a-SiO2 surface, OH coverage 4.1 nm⁻², reaction O-H* + O-Zr(NMe2)3* → (O)2Zr(NMe2)2* + HNMe2 (later ligand exchange; following O-H* + Zr(NMe2)4 → O-Zr(NMe2)3* + HNMe2; the grafted Zr is bonded to one O of the surface), 1.45 nm² simulation cell; RPBE//r2SCAN+rVV10 (remark: r2SCAN+rVV10 missed its lab check on barriers; may be largely strain; one patch of a glass that a learned potential made; other bonds change too); reverse activation barrier measured from the adsorbed final state: 1.36 eV; overall barrier height, largest energy difference between any state and a later, higher one, counting desorption: 0.31 eV
Si(111) surface with each topmost Si atom bonded to one F atom, etch step (*Si)SiF3 + HCl(g) → *SiH + SiClF3(g) (HCl breaking the last Si-Si back bond; once the site has reacted with 2 F2), lateral cell size: 1.15 nm²; r2SCAN+rVV10 (remark: this method missed its lab check on barriers; a lower path may exist; an adsorbed atom starts beneath the surface; may include the relief of strain in an etched pit; other bonds change too); E(TS) − E(adsorbed products): 2.55 eV